First-principles data

The (1-11) face of AgP15 (space group P-1) was studied in r2SCAN+rVV10, where its surface energy equals 0.20 J/m2.
Within r²SCAN, La4CoBr5 (space group C2/m) is found to have a density of 5.00 g/cm³, an energy above competing phases of 12 meV/atom, a cohesive energy of 4.34 eV/atom and a states at Fermi level of 0.36 per eV per atom.